Calculations on La1 Ru2 Si1(0 0 1) surface (I41/amd) with RPBE yield an energy of nitrogen adsorption with the revised Perdew–Burke–Ernzerhof (RPBE) functional of -1.01 eV.
Calculations on the (001) surface of Ba2CaZn2 (I4/mmm) with RPBE yield an energy of nitrogen adsorption with the revised Perdew–Burke–Ernzerhof (RPBE) functional of -0.34 eV.
Calculations on Co3 Ga1 Sc2(0001) surface (P63/mmc) with RPBE yield an energy of nitrogen adsorption with the revised Perdew–Burke–Ernzerhof (RPBE) functional of -1.37 eV.
Calculations on ordered ZrGe0.75Si0.25(1 1 1) surface (Pmm2) with RPBE yield an energy of nitrogen adsorption with the revised Perdew–Burke–Ernzerhof (RPBE) functional of -1.04 eV.
With RPBE, we obtain for the (11-20) surface of Al2BiSb (R3m) an energy of nitrogen adsorption with the revised Perdew–Burke–Ernzerhof (RPBE) functional of 0.69 eV.
Calculations on Sc2Ru2In (P4/mbm) with RPBE (remark: −0.59 eV on another face) yield an energy of nitrogen adsorption with the revised Perdew–Burke–Ernzerhof (RPBE) functional of -1.64 eV.
With RPBE, we obtain for As2 Ba4 Te1(1 0 0) surface (I-42d) an energy of nitrogen adsorption with the revised Perdew–Burke–Ernzerhof (RPBE) functional of 1.06 eV.
With RPBE, we obtain for Ge1 S3 Sc4(0 1 1) surface (Pnnm) an energy of nitrogen adsorption with the revised Perdew–Burke–Ernzerhof (RPBE) functional of 0.16 eV.
Calculations on Al8 Si1(3 0 1) surface (I4/mmm) with RPBE yield an energy of nitrogen adsorption with the revised Perdew–Burke–Ernzerhof (RPBE) functional of -0.94 eV.
With RPBE, we obtain for Ba1 Cu1 P1(10-12) surface (P63/mmc) an energy of nitrogen adsorption with the revised Perdew–Burke–Ernzerhof (RPBE) functional of 0.75 eV.
With RPBE, we obtain for Co8 Ir15 Zn9(0001) surface (P3m1) (slab: large) an energy of nitrogen adsorption with the revised Perdew–Burke–Ernzerhof (RPBE) functional of -0.50 eV, an energy of oxygen adsorption with the revised Perdew–Burke–Ernzerhof (RPBE) functional of 0.55 eV and a nitrogen adsorption energy minus oxygen adsorption energy calculated with the RPBE functional of -1.05 eV.
Calculations on the (001) surface of Rh4Be3 (I4/mmm) with RPBE yield an energy of nitrogen adsorption with the revised Perdew–Burke–Ernzerhof (RPBE) functional of -0.61 eV, an energy of oxygen adsorption with the revised Perdew–Burke–Ernzerhof (RPBE) functional of 0.49 eV and a nitrogen adsorption energy minus oxygen adsorption energy calculated with the RPBE functional of -1.09 eV.
With RPBE, we obtain for Bi1 Zr1(10-10) surface (P63/mmc) an energy of nitrogen adsorption with the revised Perdew–Burke–Ernzerhof (RPBE) functional of -1.58 eV.
Calculations on Bi2 Sc1 Zr1(10-12) surface (P-6m2) with RPBE yield an energy of nitrogen adsorption with the revised Perdew–Burke–Ernzerhof (RPBE) functional of -2.24 eV.
With RPBE, we obtain for the (111) surface of CaLaCoCuGe2N2 (Pmm2) an energy of nitrogen adsorption with the revised Perdew–Burke–Ernzerhof (RPBE) functional of 0.42 eV.
Calculations on Nd1 Ru2 Si1(0 1 0) surface (Cmcm) with RPBE yield an energy of nitrogen adsorption with the revised Perdew–Burke–Ernzerhof (RPBE) functional of -0.97 eV.
With RPBE, we obtain for Co1 Si1 Ti1(1 0 1) surface (Pnma) an energy of nitrogen adsorption with the revised Perdew–Burke–Ernzerhof (RPBE) functional of -1.38 eV.
Calculations on the (011) surface of Sc2Co2NiSi (Cmcm) with RPBE yield an energy of nitrogen adsorption with the revised Perdew–Burke–Ernzerhof (RPBE) functional of -1.21 eV.
Calculations on Li1 Nb8 O10(0 0 1) surface (Pmmm) with RPBE yield an energy of nitrogen adsorption with the revised Perdew–Burke–Ernzerhof (RPBE) functional of -1.15 eV.
Calculations on Ga1 Tb2 Tc3(0001) surface (P63/mmc) with RPBE yield an energy of nitrogen adsorption with the revised Perdew–Burke–Ernzerhof (RPBE) functional of -1.05 eV, an energy of oxygen adsorption with the revised Perdew–Burke–Ernzerhof (RPBE) functional of -0.87 eV and a nitrogen adsorption energy minus oxygen adsorption energy calculated with the RPBE functional of -0.19 eV.
Calculations on Al3 As3 Be2 Te2(0 1 0) surface (Imm2) with RPBE yield an energy of nitrogen adsorption with the revised Perdew–Burke–Ernzerhof (RPBE) functional of 1.29 eV.
Calculations on S5 Se2 Y5(0 0 1) surface (C2/m) with RPBE yield an energy of nitrogen adsorption with the revised Perdew–Burke–Ernzerhof (RPBE) functional of -0.14 eV.
With RPBE, we obtain for hcp cobalt(0001) surface (slab: large) an energy of nitrogen adsorption with the revised Perdew–Burke–Ernzerhof (RPBE) functional of -0.10 eV.
Calculations on the (100) surface of ZrRu3C (Pm-3m) with RPBE yield an energy of nitrogen adsorption with the revised Perdew–Burke–Ernzerhof (RPBE) functional of -1.49 eV.